Calculated properties

## Pt$_4$VTa$_3$ in I4/mmm, No. 139
AM05 results
near-Fermi-level density of states (DOS, window half-width ≈ 0.4 eV): 0.682 states/eV per atom

## Mo2N in Pmmn
r²SCAN results
near-Fermi-level density of states (DOS, window half-width ≈ 0.4 eV): 0.384 states/eV per atom

## Pt$_4$SnS$_3$Se$_7$ in P3m1, No. 156
vdW-DF-cx results
near-Fermi-level density of states (DOS, window half-width ≈ 0.4 eV): 0.254 states/eV per atom

## Zn3Sn3Sb4P2 in Cm
r²SCAN results
near-Fermi-level density of states (DOS, window half-width ≈ 0.4 eV): 0.101 states/eV per atom
enthalpy of mixing ΔH$_{mix}$ from the R3m end members ZnSnP$_2$ and ZnSnSb$_2$: 27.12 meV per atom

## TiNiSi-type PtTiGe
MS2 results
near-Fermi-level density of states (DOS, window half-width ≈ 0.4 eV): 0.425 states/eV per atom

## Sn$_2$RuMn$_5$Sc$_4$ in C2/m, No. 12
HSE06 results
near-Fermi-level density of states (DOS, window half-width ≈ 0.4 eV): 0.474 states/eV per atom
spin polarization near E$_F$: -27.53 %
largest local spin magnetic moment μ$_{spin}$: 4.245 μB
enthalpy of mixing ΔH$_{mix}$ from the P-3m1 end members Sc$_2$Ru$_3$Sn and Sc$_2$Mn$_3$Sn: 6.097 meV per atom

## Hf$_3$S$_2$Se$_2$Te$_2$ in C2/m, No. 12
HSE06+D3(BJ) results
near-Fermi-level density of states (DOS, window half-width ≈ 0.4 eV): 0.094 states/eV per atom

## Mo$_2$CaO$_5$ in P2$_1$/m, No. 11
LDA results
near-Fermi-level density of states (DOS, window half-width ≈ 0.4 eV): 0.437 states/eV per atom

## In5GaS8 in I-4, +2% uniaxial strain along [110]
r²SCAN+D3(BJ)-ATM results
near-Fermi-level density of states (DOS, window half-width ≈ 0.4 eV): 0.245 states/eV per atom
elastic strain energy: 2.019 meV per atom
axial stress under uniaxial loading (tensile positive): 1.381 GPa

## LiS$_8$ in C2/m, No. 12
PBEsol+D3(BJ)+SOC results
near-Fermi-level density of states (DOS, window half-width ≈ 0.4 eV): 0.269 states/eV per atom

## PtW$_3$ in P2/m, No. 10
HSE06 results
near-Fermi-level density of states (DOS, window half-width ≈ 0.4 eV): 0.571 states/eV per atom
largest normal-mode wavenumber at the simulation cell's Brillouin-zone center: 200.6 cm-1

## In$_2$Sr in Imma, No. 74
PBEsol results
near-Fermi-level density of states (DOS, window half-width ≈ 0.4 eV): 0.411 states/eV per atom
direction-averaged ρλ: 29.62 10⁻¹⁶ Ω m²

## Sn$_3$NiRe$_2$ in Cmmm, No. 65
LDA results
near-Fermi-level density of states (DOS, window half-width ≈ 0.4 eV): 0.571 states/eV per atom

## BaCaAg2Sn2 in C2
HSE06 results
near-Fermi-level density of states (DOS, window half-width ≈ 0.4 eV): 0.238 states/eV per atom
largest normal-mode wavenumber at the simulation cell's Brillouin-zone center: 163.5 cm-1

## Pd$_3$CaSr$_2$Si$_6$ in C2/m, No. 12
PBEsol results
near-Fermi-level density of states (DOS, window half-width ≈ 0.4 eV): 0.306 states/eV per atom

## GaAl5N5P in P3m1
PBEsol results
near-Fermi-level density of states (DOS, window half-width ≈ 0.4 eV): 0.086 states/eV per atom